Calculated properties

orthorhombic Nb2Si6Ti(001) surface [No. 21], 13.1 Å thin film by DFT-r2SCAN → WF 3.97 eV